Computed values

## rhombohedral Mo6SnS8 (R-3), cell and coordinates from the r²SCAN meta-GGA
r²SCAN + SOC results
⟨vF⟩: 1.71 ×10⁵ m/s

## amorphous In-Ga-Zn-O (In:Ga:Zn = 1:1:4), O atom (bonded to 1 In and 3 Zn; 3.01 Å from the defect) at an O vacancy holding one H (charge +1; as H on metal; the missing O was bonded to 4 Zn; nearest metals Zn at 2.0 Å, Zn at 2.0 Å, Zn at 2.0 Å, Zn at 3.0 Å and Zn at 3.4 Å)
r2SCAN meta-GGA results
remark: not checked against measurements; a learned potential made the glass; without the cell's charged background, about 0.2 eV higher per unit of positive charge; with the core hole its sign may differ
initial-state oxygen 1s core-electron binding energy minus its mean value in the film without defects: 0.01 eV
initial-state O 1s core-level binding energy shift relative to the same atom in the defect-free structure: 0.24 eV

## Ni replacing Si at the Σ3 (111)[1-10] symmetrical tilt grain boundary in C1 NiSi2, antisite atoms at a planar density of 1 per 0.88 nm²
r2SCAN meta-GGA results
remark: not checked against measurements
lowest segregation energy, referenced to a substitutional site in bulk NiSi2 (negative values favour segregation): 1.56 eV

## CH3C(CH2)N* → CH3C(CH)N* + H* on Ni(111)
rev-vdW-DF2 results
carbon-hydrogen distance in the activated complex (bond being broken): 1.72 Å
absolute value of the transition-state imaginary frequency, frozen slab: 833 cm-1
net charge on the adsorbate at the saddle point (Bader partitioning): -0.84 e
ZPVE correction to the forward barrier height: -0.16 eV

## 4H-silicon carbide, Cl_C-H_i, 4H polytype, charge +2, on the C site with 4 Si at 1.89 Å, atom: C with 4 Si at 1.83 to 1.90 Å, 3.2 Å from the defect
r2SCAN meta-GGA results
ground-state Bader charge of C: -2.72 e
Bader charge difference Δq of C (defective minus pristine crystal): 0.01 e

## cyclo[C(CH)CCHCHCH](ads) on Al3Sc(111), Al/Sc-terminated
RPBE//rev-vdW-DF2 results
remark: the same calculation in rev-vdW-DF2 missed its lab check
formation energy relative to CH4(g) and H2(g): 8.20 eV

## the reaction CO* → C* + O* on Al/Rh-terminated RhAl(110)
harmonic transition-state theory on r²SCAN+rVV10//rev-vdW-DF2 results
remark: the same calculation in rev-vdW-DF2 missed its lab check on barriers
log₁₀ of the forward rate constant kf (s⁻¹) at 200 °C: -17.9
log₁₀ of the forward rate constant kf (s⁻¹) at 300 °C: -12.7
log₁₀ of the forward rate constant kf (s⁻¹) at 400 °C: -9.0
log10 of the site-normalized backward rate constant in s⁻¹ at unit coverages, 300 °C: 0.4
log10 of the reaction probability per gas-surface collision at 300 °C: -10.8

## β-Si3N4(0001) surface with 6.0 NH2 and 6.0 NH groups per nm², surface N atom (bonded to H and Si, and to Sn of the adsorbate; accepting an H bond from N, donating an H bond to N; level with the adsorbate-free surface's top heavy atom) beside the adsorbed product of the step N-H* + Sn(NMe2)4 → N-Sn(NMe2)3* + HNMe2, coverage = 0.67/nm2
HSE06 ΔSCF on r²SCAN+rVV10 geometries results
remark: its lab check passed, but had no case like this; the product may have lower forms
N 1s binding energy (referenced to the vacuum level of the adsorbate-free surface, calibrated to one measured line): 401.22 eV
N 1s core-level shift with respect to the substrate line: 0.78 eV